{"formula": "amorphous InGaZnO4 of low density (5.53 g/cm³)", "case": "In atom (bonded to 4 O and 1 H; to 4 O without the defect; 2.30 Å from the defect) at interstitial H (charge -1; as H on metal; nearest metals Zn at 1.6 Å, Zn at 1.7 Å, In at 2.3 Å, Ga at 3.3 Å and Zn at 3.5 Å)", "xc": "HSE06 on r²SCAN geometries", "remark": "such values missed their lab check, which had only other elements; a learned potential made the glass; usually not the lowest form at this charge", "¹¹⁵In C_Q [MHz]": 204}